Relaxed structures from a DFT study of a free-standing 1.12 nm thick (110) film of W (Im-3m); 5 atomic layers, with 7 Cl atoms/nm² adsorbed in an ordered layer on the top face

They can include metastable forms, forms that only their symmetry keeps from distorting, and reference structures, such as a clean host or a free molecule. Many lattices were held, and may come from another functional.

A film (1 Cl and 10 W atoms), relaxed in PBEsol:
11
Lattice="1.8318 2.5906 0 -3.6637 2.5906 0 0 0 24" pbc="T T F"
W -3.653 2.597 7.607
W -0.905 2.597 7.603
W -2.738 3.891 9.749
W -1.822 1.3 9.757
W -3.655 2.594 11.992
W -0.908 2.594 11.968
W -1.824 1.297 14.225
W -2.739 3.888 14.173
W -0.912 2.591 16.313
W -3.657 2.588 16.446
Cl 1.801 2.586 18.738

A film (1 Cl and 10 W atoms), relaxed in PBEsol:
11
Lattice="1.8318 2.5906 0 -3.6637 2.5906 0 0 0 24" pbc="T T F"
W -0.887 2.561 7.604
W -1.798 5.148 7.609
W -2.716 3.855 9.745
W 0.032 3.855 9.753
W -0.878 2.555 11.969
W -1.795 5.146 11.985
W -2.693 3.838 14.197
W 0.049 3.843 14.213
W -0.897 2.568 16.324
W -1.707 5.084 16.41
Cl 0.293 1.727 18.266

A film (1 Cl and 10 W atoms), relaxed in r2SCAN:
11
Lattice="1.8318 2.5906 0 -3.6637 2.5906 0 0 0 24" pbc="T T F"
W -0.886 2.56 7.552
W -1.798 5.148 7.561
W -2.715 3.854 9.714
W 0.032 3.854 9.725
W -0.877 2.554 11.962
W -1.796 5.147 11.98
W -2.694 3.839 14.213
W 0.048 3.843 14.228
W -0.901 2.571 16.359
W -1.702 5.08 16.445
Cl 0.29 1.729 18.335
